DFT results

Compound; System; Method; Remark; Segregation energy from the ninth atomic layer to the third atomic layer (negative if favourable) [eV]; Segregation energy from the ninth atomic layer to the fifth atomic layer (negative if favourable) [eV]; Segregation energy from the ninth atomic layer to the seventh atomic layer (negative if favourable) [eV]
c(4×4)β reconstruction of clean GaAs(001); neutral Sn atom on Ga's site, 1.28 nm² supercell; HSE06-D3(BJ)//r²SCAN+rVV10; "r2SCAN+rVV10 missed its lab check; its electronic state is in doubt"; -0.77; -0.37; -0.18